Computed values

Q: What does r2SCAN with semicore states give for an O atom (bonded to 3 In and 1 Ga at 2.05 to 2.28 Å) in a-InGaZnO (In:Ga:Zn = 3:1:1) (melt-quench model no. 7, without defects) (remark: such values missed their lab check; a learned potential made the glass)?
A: The C_Q (e²qQ/h) of ¹⁷O is -1.97 MHz.

Task: estimate the r2SCAN+rVV10 result for La-substituted Pbca Hf0.5Zr0.5O2 (antipolar orthorhombic), La/(all cations) = 12.5%, compensating O vacancy site fraction = 3.12% (0% biaxial strain relative to the polar phase's (001) plane, lowest-energy orientation for this phase, one Hf14Zr14La4O62 SQS cell).
Answer: mean atomic charge of La from Bader analysis 2.15 e, mean atomic charge of Hf from Bader analysis 2.72 e, mean atomic charge of Zr from Bader analysis 2.67 e and mean atomic charge of O from Bader analysis -1.36 e

Task: estimate the rev-vdW-DF2 result for the reaction SiH3CH3* → CH3* + SiH3* on Si-terminated NbSi2(10-12) precovered with 7.8 CH3O per nm² (1.53 nm² cell) (remark: this method missed its lab check on clean surfaces' barriers; the surface itself rearranges; the layer rearranges into a higher form than its reference, and a lower one may exist; the clean surface was searched harder than the layer; only an estimate, as no saddle converged; it binds differently on the clean surface).
Answer: ETS(covered) − ETS(clean), both relative to the gas phase 1.67 eV

Q: What does r²SCAN give for an O atom (bonded to 3 In and 1 Ga; 3.17 Å from the defect) at an O vacancy (charge 0; the missing O was bonded to 2 In and 1 Ga; nearest metals Ga at 1.5 Å, In at 1.9 Å, In at 2.4 Å, In at 3.2 Å and Ga at 3.3 Å) in amorphous oxide of In and Ga in the atomic ratio 2:1 (remark: such values missed their lab check; a learned potential made the glass)?
A: The C_Q (e²qQ/h) of ¹⁷O is 1.75 MHz and the ηQ is 0.60.

Q: What does optB86b-vdW on r2SCAN geometries give for Ag replacing Nb (AgNb) in niobium trialuminide in I4/mmm (remark: not checked against measurements)?
A: The solution energy of Ag relative to bulk Ag and bulk Nb is 2.38 eV.

Task: estimate the ωB97M-V//ωB97X-D3(BJ) result for the reactant complex of the gas-phase protolysis MoBr4 + CH3OH → Mo(CH3O)Br3 + HBr (triplet) (remark: not checked against measurements).
Answer: enthalpy at 298 K with respect to the infinitely separated reactants -73.2 kJ/mol

Q: What does HSE06 on r2SCAN geometries give for a Ga atom (with a share of the trapped electrons; neighbours O at 1.88, 1.88 and 1.97 Å; nearest metal Ga at 2.45 Å; 3.74 Å from the defect) at interstitial H (charge -1; as a hydroxyl; nearest metals Ga at 2.3 Å, Ga at 2.5 Å, Ga at 2.7 Å, Ga at 2.8 Å and Ga at 3.0 Å) in Ga2O3 with an amorphous structure (remark: such values missed their lab check; a learned potential made the glass; metals trap two of the electrons; includes a lasting rearrangement of the glass)?
A: The quadrupole interaction constant C_Q of the ⁷¹Ga nucleus is 25.2 MHz and the ηQ is 0.54.

Q: What does rev-vdW-DF2 give for the band of the Mo-O stretch of O bonded to Mo (one mode per cell) at the reacting site before the step O-MoOCl3* + NH3 → O-MoOCl2(NH2)* + HCl (earlier: MoOCl4 binds at O-H and loses Cl as HCl) on α-cristobalite SiO2(101) with 4.9 single silanols per nm² (1.6 nm² cell) (remark: such values missed their lab check in r2SCAN+rVV10)?
A: The vibrational frequency in the harmonic approximation is 1019 cm^-1.

Task: estimate the transition-state theory with Eckart tunneling on ωB97M-V//ωB97X-D3(BJ) result for the gas-phase protolysis SiCl(CH3)3 + HBr → SiBrCl(CH3)2 + CH4 (remark: this method missed its lab check on rates).
Answer: high-pressure-limit log₁₀(reaction efficiency per collision) at 100 °C -24.4, high-pressure-limit log₁₀(reaction efficiency per collision) at 200 °C -20.1, high-pressure-limit log₁₀(reaction efficiency per collision) at 300 °C -17.3 and high-pressure-limit log₁₀(reaction efficiency per collision) at 400 °C -15.4

Q: What does rev-vdW-DF2 give for NH adsorbed on Rh(100) (A = 1.16 nm²) (remark: the surface itself rearranges)?
A: The work function at a coverage of 12.0 per nm² is 2.63 eV, the mean net charge per adsorbate from Bader analysis, coverage 12.0 per nm² is -0.54 e, the work function at a coverage of 13.8 per nm² is 2.33 eV and the mean net charge per adsorbate from Bader analysis, coverage 13.8 per nm² is -0.54 e.

Task: estimate the r2SCAN ΔSCF on r2SCAN+rVV10 geometries result for an N atom (bonded to 2 H and N, and to Ta of the surface; one of 2 alike) of intact adsorbed N2H4 on bare cubic TaN(100), distorted (coverage 0.65 per nm²) (remark: its lab check passed, but had no case like this; the thin slab distorts; the surface is metastable, as it has a lower form; the slab is probably too thin, so it may be 0.4 eV off).
Answer: BE(N 1s) relative to the Fermi edge with single-line experimental calibration 401.87 eV, XPS chemical shift of N 1s from the substrate component 3.45 eV, N 1s CLS in the initial-state approximation, relative to the substrate peak 2.25 eV and core-hole screening contribution to the N 1s BE shift relative to the substrate signal 1.20 eV

Task: estimate the HSE06 result for an In atom (bonded to 1 O at 2.07 Å and 2 P at 2.46 to 2.55 Å; 0.0 Å from the defect's centre; 0.9 Å into the InP from the interface) at an In dangling bond (backed by two P and one O) (charge +1; 0.9 Å into the InP from the interface) in a stack of Al2O3 on the In-terminated (001) face of InP (remark: one small model of the interface; includes a wider rearrangement of the stack).
Answer: ground-state IAO charge of In 0.74 e

Task: estimate the RPBE//rev-vdW-DF2 result for the reaction AlH3(N(CH3)3)* → AlH2(N(CH3)3)* + H* on Al/Sc-terminated Al3Sc(111) precovered with 3.4 N(CH3)2 per nm² (A = 1.16 nm²) (remark: the layer rearranges into a higher form than its reference, and a lower one may exist; an adsorbed state may be short-lived; the reactant is unbound in this method, so this means little).
Answer: forward barrier Ea,fwd, referenced to the adsorbed reactant 0.14 eV

Task: estimate the optB88-vdW//rev-vdW-DF2 result for the reaction CH3O* → HCHO* + H* on Al-terminated D023-ZrAl3(110) (remark: the same calculation in rev-vdW-DF2 missed its lab check).
Answer: forward barrier Ea,fwd, referenced to the adsorbed reactant 2.03 eV

Task: estimate the ωB97M-V/C-PCM//B3LYP-D4 result for the Si-Si bond-breaking attack of NH2O⁻(aq) on the SiH2F-SiH3 cluster model of silicon (3 extra explicit H2O, [etchant] = 1 M, associative pathway) (remark: this method missed its lab check; no saddle was found, so a constrained structure stands in for it).
Answer: relative Gibbs energy of TS1 (Si-O formation, 25 °C, separated reactants taken as zero) 27.6 kJ/mol

Task: estimate the CCSD(T)//ωB97X-D3(BJ) result for the gas-phase dissociative electron attachment e⁻ + SiMe3(tBu) → SiMe2(tBu) + CH3⁻ (remark: not checked against measurements).
Answer: reaction threshold energy from thermochemistry at 0 K 3.88 eV

Q: What does LAK with a full core hole on r2SCAN geometries give for an O atom (neighbours Zn at 1.94 Å (which has 4 O), Zn at 1.96 Å (4 O), Zn at 1.99 Å (4 O), Zn at 2.00 Å (4 O)) in a-InGaZnO (In:Ga:Zn = 5:1:6) (defect-free quenched configuration #6, spectral broadening 1 eV, measured ZnO peak used as the energy calibration standard) (remark: not checked against measurements; a learned potential made the glass)?
A: The O K-edge absorption cross section at the 1st of 3 peaks is 1.10 Mb, the σ_abs at O K-edge peak 2 of 3 is 0.84 Mb and the O K-edge absorption cross section at the 3rd of 3 peaks is 0.40 Mb.

Task: estimate the DD-PBE0 on HSE06 geometries result for a Zn–Zr defect pair (ZnAl–ZrAl) in sapphire (aluminum(III) oxide) (charge -1, spin 1/2, about C1 symmetry, nucleus: Zn with 6 O at 1.91 to 2.24 Å, part of the defect, 2.82 Å from the atom with the most spin).
Answer: quadrupole coupling constant of ⁶⁷Zn 18.0 MHz and net unpaired spin inside the atomic Voronoi polyhedron 0.006 electrons

Task: estimate the RPBE//rev-vdW-DF2 result for CH3C(CH2)NCCH3 on Co/Si-terminated CoSi2(110) (remark: the same calculation in rev-vdW-DF2 missed its lab check; the surface itself rearranges).
Answer: formation energy (gas-phase references: CH4, NH3, H2) 6.19 eV

Task: estimate the ωB97X-D3(BJ) result for the protonolysis reaction Ta(OH)Cl4(g) + H2O(g) → Ta(OH)2Cl3(g) + HCl(g).
Answer: length of the reacting Ta–Cl bond in the first reactant 2.28 angstrom, MBO(Ta–Cl) for the reacting bond in the first reactant 1.19, first reactant's Hirshfeld charge on tantalum 0.68 e, r(H-O) for the reacting bond of reactant 2 0.96 angstrom and Mayer bond order of the reacting H-O bond in the second reactant 1.00

Q: What does r2SCAN with half a core hole give for an O atom (neighbours Zn at 1.95 Å (which has 4 O), In at 2.10 Å (6 O), In at 2.12 Å (6 O), Zn at 2.34 Å (5 O)) in amorphous oxide of In and Zn in the atomic ratio 1:1 (defect-free quenched configuration #5, spectral broadening 1 eV, measured ZnO peak used as the energy calibration standard) (remark: such values missed their lab check; a learned potential made the glass)?
A: The E_onset (O K-edge, σ = 0.25 Mb) is 531.62 eV, the center of mass of the O K-edge XAS spectrum between 528 and 548 eV is 538.30 eV, the position of the 1st of 3 absorption peaks at the O K edge is 533.9 eV, the energy of the 2nd of 3 peaks in the O K-edge XANES is 538.0 eV and the O K-edge XANES peak position (peak 3 of 3) is 540.4 eV.

Q: What does HSE06 ΔSCF on r2SCAN geometries give for an In atom (with a share of the trapped electrons; neighbours O at 2.10, 2.10 and 2.14 Å; nearest metal Zn at 2.59 Å; 3.96 Å from the defect) at interstitial H (charge -1; as a hydroxyl; nearest metals Zn at 2.6 Å, Zn at 2.6 Å, In at 2.6 Å, In at 2.8 Å and In at 2.8 Å) in amorphous In-Ga-Zn oxide (In:Ga:Zn = 2:1:3) (remark: not checked against measurements; a learned potential made the glass; it may ionize in a larger cell; metals trap two of the electrons, and in HSE06 such forms are almost never as stable as charge +1; includes a lasting rearrangement of the glass; without the cell's charged background, about 0.2 eV higher per unit of positive charge)?
A: The ΔEB(In 3d) with respect to the pristine-film In average is -0.94 eV.

Q: What does LC-ωPBE-D3(BJ)/SMD//B3LYP-D4 give for the wet-chemical oxidation of the Si-H bond in a Si(SiH3)F2-H cluster representing silicon by aqueous HO2⁻ (3 additional explicit water molecules, 1 M etchant, stepwise oxidation) (remark: this method missed its lab check; the change with temperature is unreliable)?
A: The log10 of the pseudo-first-order Eyring rate constant per bond in s⁻¹ at 80 °C and 1 mol/L etchant is -0.9.

Q: What does harmonic transition-state theory on RPBE//rev-vdW-DF2 give for the surface reaction SiH(CH3)3_ads → SiH(CH3)2_ads + CH3_ads on Ru(0001) with a Cl precoverage of 5.9 × 10¹⁴ atoms/cm² (A = 1.02 nm²) (remark: the barrier may be too high, as the path starts above the reactants' lowest state; any barrier to entering the layer is left out; only an estimate, as no saddle converged; may be too fast, as any rise to the separated fragments isn't counted)?
A: The log10 γ (reaction probability per gas-phase collision with the surface, no blocking by the layer, 300 °C) is -21.1.

Q: What does r2SCAN+rVV10 give for Ge dangling bond with two Ge and one O back bonds near the Ge(001)/GeO2 interface (0.9 Å into the Ge from interface 1, total charge 0, reaction: among the atoms of Ge-H + HCl, a step that breaks Ge-H and O-H and forms Ge-Cl and H-H) (remark: one path at one site in one model; a more direct path may be much lower; the products have a lower arrangement; not checked against measurements)?
A: The reverse activation energy is 0.14 eV.

Task: estimate the r2SCAN ΔSCF result for C on O's site next to La on Zr's site in HfZrO4 in Pc (polar orthorhombic phase, Hf and Zr in alternate (001) planes, charge -1, on the O site with 2 Hf at 2.13 to 2.25 Å and 2 Zr at 2.13 to 2.26 Å, atom: O with 1 Hf at 2.02 Å, 1 Zr at 2.06 Å and 1 La at 2.29 Å, 2.3 Å from the defect) (remark: such values missed their lab check).
Answer: O 1s BE shift referenced to the same crystallographic site in the pristine host -0.53 eV, O 1s core-level shift with respect to the site-averaged pristine bulk value -0.75 eV, initial-state contribution to the O 1s core-level shift relative to the same site in the perfect crystal -0.55 eV and screening contribution to the O 1s binding-energy shift with respect to the corresponding site in the pristine crystal 0.02 eV

Q: What does HSE06 on r2SCAN geometries give for an O atom (bonded to 2 In and 2 Ga; 2.80 Å from the defect) at an O vacancy holding one H (charge +1; as H on metal; the missing O was bonded to 2 Ga; nearest metals Ga at 1.8 Å, Ga at 2.0 Å, Ga at 2.7 Å, In at 3.3 Å and In at 3.6 Å) in amorphous oxide of In and Ga in the atomic ratio 1:2 (remark: such values missed their lab check; a learned potential made the glass)?
A: The C_Q (e²qQ/h) of ¹⁷O is -3.29 MHz.

Q: What does harmonic transition-state theory on r2SCAN+rVV10//rev-vdW-DF2 give for the SiH3N(CH3)2* → N(CH3)2* + SiH3* step on Si-terminated Mo3Si(110) already holding 3.7 PF3* per nm² (A = 1.35 nm²) (remark: the same calculation in rev-vdW-DF2 missed its lab check on clean surfaces' barriers; may be too fast, as any rise to the separated fragments isn't counted)?
A: The log10 γ (reaction probability per gas-phase collision with the surface, no blocking by the layer, 300 °C) is -5.0.

Q: What does r2SCAN with a full core hole give for an O atom (neighbours Ga at 1.87 Å (which has 4 O), Ga at 1.94 Å (5 O), In at 2.29 Å (6 O)) in a-InGaZnO (In:Ga:Zn = 2:3:1) (defect-free quenched configuration #5, spectral broadening 1 eV, measured ZnO peak used as the energy calibration standard) (remark: not checked against measurements; a learned potential made the glass)?
A: The O K-edge absorption cross section at the 1st of 4 peaks is 1.26 Mb, the σ_abs at O K-edge peak 2 of 4 is 0.74 Mb, the O K-edge absorption cross section at the 3rd of 4 peaks is 0.71 Mb and the O K-edge XAS peak cross-section (peak 4 of 4) is 0.39 Mb.

Task: estimate the PBE0-D3(BJ)/SMD//B3LYP-D4 result for the wet-etch step in which aqueous HF2⁻ breaks the Si-Ge bond of the SiGe cluster model Si(OH)F2-GeH3 (1 M etchant, 3 more waters treated explicitly, associative channel, distinct from the lowest-lying path found) (remark: this method missed its lab check; ωB97M-V's barriers for Ge and SiGe are far above those from measured etch rates).
Answer: activation free energy at 25 °C (largest rise from the reactants or any earlier minimum) 47.6 kJ/mol

Task: estimate the r2SCAN with semicore states result for an O atom (bonded to 3 Ga and 1 Zn at 1.92 to 2.10 Å) in amorphous oxide of Ga and Zn in the atomic ratio 1:1 (melt-quench model no. 3, without defects) (remark: such values missed their lab check; a learned potential made the glass).
Answer: C_Q (e²qQ/h) of ¹⁷O -3.05 MHz

Task: estimate the r2SCAN with a full core hole result for an O atom (neighbours Zn at 1.94 Å (which has 4 O), Zn at 1.97 Å (4 O), Zn at 2.00 Å (4 O), In at 2.19 Å (4 O); 3.15 Å from the defect) at an O vacancy (charge 0; the missing O was bonded to 1 In and 3 Zn; nearest metals Zn at 1.6 Å, In at 1.6 Å, Zn at 2.2 Å, Zn at 2.8 Å and In at 3.3 Å) in amorphous In-Zn oxide (In:Zn = 1:2) (1 eV broadening, energy scale calibrated to ZnO's measured peak) (remark: such values missed their lab check; a learned potential made the glass; it may ionize in a larger cell).
Answer: E_onset (O K-edge, σ = 0.25 Mb) 531.90 eV, center of mass of the O K-edge XAS spectrum between 528 and 548 eV 538.55 eV, position of the 1st of 3 absorption peaks at the O K edge 534.4 eV, energy of the 2nd of 3 peaks in the O K-edge XANES 537.1 eV and O K-edge XANES peak position (peak 3 of 3) 538.6 eV